Simulation summary

With HSE06 at r2SCAN's lattice, we obtain for boron incorporated on the silicon sublattice paired with phosphorus incorporated on the silicon sublattice (BSi–PSi) in hafnon (hafnium silicate) (charge 0, Cs symmetry, local vibrational mode: the 2nd highest of 6, mostly of atoms other than the defect's P and B, in a phonon gap) (remark: its lab check passed, but had no case like this) a harmonic wavenumber of 856 cm-1. With r2SCAN+rVV10, we obtain for the band of the O-H stretch of OH bonded to Si (one mode per cell) at the reacting site before the step O-SiH2I* + H2O → O-SiH2(OH)* + HI (earlier: SiH2I2 binds at O-H and loses I as HI) on α-cristobalite SiO$_2$(101) slab bearing 4.9 single silanols (≡Si-OH) per square nanometer of surface (cell covering 1.6 square nanometres) (remark: such values missed their lab check in r2SCAN+rVV10) a harmonic wavenumber of 3838 cm-1, an anharmonic wavenumber (Morse estimate) of 3653 cm-1 and a harmonic wavenumber with D in place of H of 2795 cm-1. Calculations on the band of the rock of CH2 bonded to C and N (mixed with the rock of CH3 bonded to C; one mode per cell) at the reacting site after the step N-H* + Hf(NEtMe)4 → N-Hf(NEtMe)3* + HNEtMe on β-Si$_3$N$_4$(0001) surface terminated with 6.0 NH$_2$ and 6.0 NH per nm² (cell covering 1.5 square nanometres) with PBEsol (remark: such values missed their lab check in r2SCAN+rVV10; the product may have lower forms) yield a harmonic wavenumber of 769 cm-1. Calculations on the band of the torsion of CH3 bonded to Si (the lower in wavenumber of 2 such; one mode per cell) at the reacting site after the step SiMe3Cl → SiMe3* + Cl* on bare α-Al2O3(0001) (1.4 nm² cell) with PBEsol (remark: such values missed their lab check in r2SCAN+rVV10; other bonds also changed, which the equation doesn't show; the product may have lower forms) yield a harmonic wavenumber of 284 cm-1. With RPBE at r2SCAN's lattice, we obtain for a vacancy of Y next to interstitial H in cubic Y2O3 (space group Ia-3) (charge -2, C1 symmetry, local vibrational mode: the highest of 3 found about its light atoms, mainly a stretch of O-H) a harmonic wavenumber of 3477 cm-1. Calculations on Si on Hf's site next to Sr on Hf's site in HfZrO4 (space group Pc) (polar orthorhombic phase, Hf and Zr in alternate (001) planes, charge -2, C1 symmetry, local vibrational mode: the 3rd highest of 3, mainly a stretch of O-Si) with r2SCAN (remark: its lab check passed, but had no case like this; may lie within the host's longitudinal optical band) yield a harmonic wavenumber of 820 cm-1, a harmonic wavenumber (³⁰Si in place of ²⁸Si at the defect's Si) of 814 cm-1 and a harmonic wavenumber (¹⁸O in place of ¹⁶O at an O 1.67 Å from the defect's Si) of 795 cm-1. Calculations on the band of the bend of OH bonded to Hf and In (the higher in wavenumber of 2 such; one mode per cell) at the reacting site after the step O-HfCl3* + H2O → O-HfCl2(OH)* + HCl (earlier: HfCl4 binds at O-H and loses Cl as HCl) on a-InGaZnO$_4$ with 6.9 surface OH sites per nm² (cell covering 1.2 square nanometres) with PBEsol (remark: such values missed their lab check in r2SCAN+rVV10; one small patch, and a learned potential made the glass; other bonds also changed, which the equation doesn't show; the product may have lower forms) yield a harmonic wavenumber of 845 cm-1. With PBEsol, we obtain for the band of the antisymmetric C-H stretch of CH3 bonded to Si (6 modes per cell) at the reacting site after the step SiMe3(NMe2) → SiMe3* + NMe2* on m-ZrO$_2$($\bar{1}$11) surface without adsorbates (cell covering 1.3 square nanometres) (remark: such values missed their lab check in r2SCAN+rVV10; the product may have lower forms) a harmonic wavenumber (intensity-weighted mean) of 3030 cm-1. Calculations on the band of the C-H stretch of CH bonded to two C and Ru (the higher in wavenumber of 2 such; 6 modes per cell) at the reacting site after the step Ru(EtCp)2 → C14H17Ru* + H* (Ru(EtCp)2 dissociates at a C-H bond of an ethyl's CH3) on Ir(111) with no preadsorbed species (cell covering 1.0 square nanometres) with rev-vdW-DF2 (remark: such values missed their lab check in r2SCAN+rVV10; the product may have lower forms) yield a harmonic wavenumber (intensity-weighted mean) of 3136 cm-1. Calculations on aluminum incorporated on the gallium sublattice paired with the nitrogen self-interstitial (Al$_{Ga}$–N$_{i}$) in wurtzite gallium nitride (space group P6$_3$mc) (charge +2, C1 symmetry, local vibrational mode: the highest of 8, mainly a stretch of N-N) with RPBE at r2SCAN's lattice yield a harmonic wavenumber (72-site cell, one k-point) of 1763 cm-1. Calculations on the band of the bend of SiH bonded to three Mo (the lower in wavenumber of 2 such; one mode per cell) at the reacting site after the step SiH3(NiPr2) → SiH3* + NiPr2* on bare Mo(110) (1.1 nm² cell) with rev-vdW-DF2 (remark: such values missed their lab check in r2SCAN+rVV10; the product may have lower forms) yield a harmonic wavenumber of 473 cm-1. Calculations on the band of the rock of CH3 bonded to three Ru (the higher in wavenumber of 2 such; one mode per cell) at the reacting site after the step OMe* → O* + CH3* (earlier: OMe is adsorbed alone) on Ru(0001) with no preadsorbed species (cell covering 1.0 square nanometres) with PBEsol (remark: such values missed their lab check in r2SCAN+rVV10; the product may have lower forms) yield a harmonic wavenumber of 445 cm-1.